{"formula": "C2H4 adsorbed on Mo(321)", "xc": "optB88-vdW//rev-vdW-DF2", "remark": "the same calculation in rev-vdW-DF2 missed its lab check on binding energies", "harmonic free energy of adsorption at 10 Pa (200 °C) [eV]": -0.42, "harmonic free energy of adsorption at 10 Pa (300 °C) [eV]": -0.15, "harmonic free energy of adsorption at 10 Pa (400 °C) [eV]": 0.11}